Computed values

We ran DD-PBE0 on amorphous InGaZnO₄ (quenching rate = 3 K/ps) with one O atom replaced by N (at an O site originally bonded to Zn at 1.96 Å, Ga at 2.02 Å, In at 2.19 Å, In at 2.26 Å) (remark: a learned potential made the glass; not checked against measurements, and a related check on crystals missed; one site in one model) and found that its transition level below conduction band (+1/-1) is 1.34 eV and its transition level above valence band (+1/-1) is 2.09 eV. We ran HSE06 on H interstitial in 1:2:1 (In:Ga:Zn) amorphous In-Ga-Zn oxide (171-atom sample no. 1) (remark: a learned potential made the glass; not checked against measurements; the RPA puts such levels lower in energy) and found that its transition level below conduction band (+1/-1, between each charge's most stable site, counting only the hydride at -1) is -0.64 eV and its transition level below conduction band (+1/-1, between each charge's most stable site) is -0.55 eV. When O interstitial in an amorphous Ga-Zn mixed oxide (Ga:Zn = 1:5 by moles of metal) (at a site where it rests at charge 0 as a peroxide ion, with O bonded to Zn at 1.93 Å, Zn at 1.95 Å, and O bonded to Zn at 1.95 Å, Ga at 1.98 Å) is calculated with HISS (remark: a learned potential made the glass; not checked against measurements, and a related check on crystals missed; one site in one model), the transition level below conduction band (0/-2) is 1.49 eV and the transition level above valence band (0/-2) is 1.90 eV.